Computed values

| Compound | Space group | Functional | Vibrational free energy (50 K) [meV/atom] | Vibrational free energy (100 K) [meV/atom] | Vibrational free energy (200 K) [meV/atom] | Vibrational free energy (298 K) [meV/atom] | Vibrational free energy (600 K) [meV/atom] | Vibrational free energy (1000 K) [meV/atom] |
|---|---|---|---|---|---|---|---|---|
| monoclinic ordered NiGe₀.₅Si₀.₅ | No. 11 | r2SCAN | 41 | 39 | 26 | 3 | -108 | -315 |
| Ba3YInS6 | R-3c | r²SCAN+rVV10 | 30 | 25 | 5 | -26 | -164 | -407 |
| rhombohedral Sr₂Pd₃O₈ | No. 166 | r2SCAN | 67 | 66 | 58 | 42 | -41 | -207 |
| cubic La₃Sc₅O₁₂ | No. 230 | r2SCAN | 61 | 59 | 50 | 32 | -58 | -234 |
| NaOH·H2O | Pbca | r²SCAN+rVV10 | 182 | 180 | 173 | 160 | 97 | -30 |
| orthorhombic Tl₂Au₄S₃ | No. 59 | r2SCAN | 22 | 13 | -20 | -63 | -239 | -531 |
| Sm3WO6(BO3) | P63 | r2SCAN | 75 | 74 | 64 | 47 | -38 | -205 |
| rhombohedral In₂S₃ | No. 148 | r2SCAN | 34 | 30 | 11 | -18 | -149 | -382 |